AlN(10$\bar{1}$0):NH$_2$,H (one NH$_2$ per top Al, one H per top N) with 6.5 NH$_2$ nm⁻² → Br, 0.93 nm² cell / r2SCAN+rVV10 / total number of ruptured back bonds in the cell: 0
hydroxylated monoclinic HfO$_2$($\bar{1}$11) with 2.3×10¹⁴ cm⁻² terminal and 2.3×10¹⁴ cm⁻² bridging OH groups, reaction O-H* + SiMe3(NHSiMe3) → O-SiMe3* + SiMe3(NH2) (first ligand exchange), 1.31 nm² cell / r2SCAN+rVV10 (remark: a more strongly bound state lies off this path) / ZPE contribution to the adsorption energy of the precursor state before reaction: 0.03 eV